First-principles data

Compound  Case  Method  Remark  F–Hf bond length to the surface [Å]  Height above the topmost non-hydrogen atom of the adsorbate-free surface [Å]
fluorinated m-HfO2(001) with 7.6 bridging F/nm²  F atom (bonded to Hf of the surface) of reacted ClF3 (split into ClF2 (on O) and F (on Hf)), at a coverage of 0.95/nm²  r²SCAN+rVV10  one of several forms of this termination; the surface is metastable, as it has a lower form; other products may be lower  1.97  0.9